Calculated properties

With PET-OMAD-S+D3(BJ) (machine-learned potential), we obtain for trigonal Sn2Pt2S7Se (P3m1, no. 156) (-2.25% isotropic strain within the (0001) plane) (remark: doubtful: it relaxed to a cell whose proportions differ from the given one's by over 8%) an energy relative to the unstrained cell of 9.133 meV/atom and a mean in-plane stress, positive in tension of -3.541 GPa.

With MACE-MPA-0 (machine-learned potential), we obtain for orthorhombic Ni4Pt2Si3 (Amm2, no. 38) (under uniaxial strain of +1% in the [010] direction) an energy relative to the unstrained cell of 0.467 meV/atom and a uniaxial stress, positive in tension of 1.180 GPa.